Calculated properties

gaseous NiCl2⁻, doublet, anion of: nickel dichloride
functional: ωB97X-D3(BJ)
Ni-Cl distance (center to ligand): 2.158 Å
Cl-Ni-Cl angle: 180 degrees

gaseous NiCl2(OMe2), name: dichloro(dimethyl ether)nickel
functional: ωB97X-D3(BJ)
Ni-Cl distance (center to ligand): 2.134 Å
Ni-O distance: 2.031 Å
Cl-Ni-Cl angle: 152 degrees
Cl-Ni-O angle: 103 degrees

gas-phase protolysis NiCp2 + HCl → NiCpCl + CpH
functional: ωB97X-D3(BJ)
Ni-Cl distance (new bond in the first product): 2.10 Å
Ni-Cl Mayer bond order (new bond in the first product): 1.02
Hirshfeld charge on the Ni in the first product: 0.26 e
H-C distance (new bond in the second product): 1.11 Å
H-C Mayer bond order (new bond in the second product): 0.92

gas-phase ligand exchange Ni(CH2CHCH2)Cp + AlCl3 → Ni(CH2CHCH2)Cl + AlCpCl2
functional: ωB97X-D3(BJ)
Ni-Cl distance (new bond in the first product): 2.08 Å
Ni-Cl Mayer bond order (new bond in the first product): 0.92
Hirshfeld charge on the Ni in the first product: 0.16 e
Al-C distance (new bond in the second product): 2.19 Å
Al-C Mayer bond order (new bond in the second product): 2.18
Hirshfeld charge on the Al in the second product: 0.46 e

reactant complex of the gas-phase abstraction Ni(acac)2 + Cl → Ni(CH3C(O)CHC(CH2)O)(acac) + HCl, quartet; acac: acetylacetonate
functional: ωB97X-V
Ni-Cl distance (additional bond between the two reactants): 2.36 Å
Ni-Cl Mayer bond order (additional bond between the two reactants): 0.51
C-Cl distance (additional bond between the two reactants): 2.56 Å
C-Cl Mayer bond order (additional bond between the two reactants): 0.36
total Hirshfeld charge on the first reactant's atoms: 0.25 e
net spin population on the first reactant's atoms: 2.63

reactant complex of the gas-phase ligand exchange Ni(acac)2 + AlCl3 → Ni(acac)Cl + Al(acac)Cl2, triplet; acac: acetylacetonate
functional: ωB97X-D3(BJ)
Ni-Cl distance (additional bond between the two reactants): 2.70 Å
Ni-Cl Mayer bond order (additional bond between the two reactants): 0.22
total Hirshfeld charge on the first reactant's atoms: 0.14 e
net spin population on the first reactant's atoms: 1.94

gas-phase silylation TS for NiCl2 + Si2H6 → Ni(SiH3)Cl + SiH3Cl, triplet path
functional: ωB97X-V
Ni-Cl distance (breaking bond): 2.34 Å
Ni-Cl Mayer bond order (breaking bond): 0.51
Si-Si distance (breaking bond): 2.64 Å
Si-Si Mayer bond order (breaking bond): 0.48
Ni-Si distance (forming bond): 2.45 Å
Ni-Si Mayer bond order (forming bond): 0.54

exchange reaction NiCl2(g) + AlH3(g) → NiHCl(g) + AlH2Cl(g)
functional: ωB97X-D3(BJ)
Ni-Cl distance (reacting bond in the first reactant): 2.07 Å
Ni-Cl Mayer bond order (reacting bond in the first reactant): 1.15
Hirshfeld charge on the Ni in the first reactant: 0.41 e
Al-H distance (reacting bond in the second reactant): 1.59 Å
Al-H Mayer bond order (reacting bond in the second reactant): 0.95
Hirshfeld charge on the Al in the second reactant: 0.49 e

gaseous NiCl2(py), name: dichloro(pyridine)nickel
functional: ωB97X-D3(BJ)
Ni-Cl distance (center to ligand): 2.147 Å
Ni-N distance: 2.021 Å
Cl-Ni-Cl angle: 152 degrees
Cl-Ni-N angle: 104 degrees

gas-phase ligand exchange Ni(CH2CHCH2)Cp + SiH2Cl2 → NiCpCl + SiH2ClCH2CHCH2
functional: ωB97X-D3(BJ)
Ni-Cl distance (new bond in the first product): 2.10 Å
Ni-Cl Mayer bond order (new bond in the first product): 1.02
Hirshfeld charge on the Ni in the first product: 0.26 e
Si-C distance (new bond in the second product): 1.87 Å
Si-C Mayer bond order (new bond in the second product): 1.05
Hirshfeld charge on the Si in the second product: 0.34 e

the product complex of the gas-phase abstraction NiCl2 + H → NiCl + HCl, doublet
functional: ωB97X-D3(BJ)
Ni-Cl distance (bond that the reaction breaks): 2.23 Å
Ni-Cl Mayer bond order (bond that the reaction breaks): 0.48
H-Cl distance (bond that the reaction forms): 1.29 Å
H-Cl Mayer bond order (bond that the reaction forms): 0.94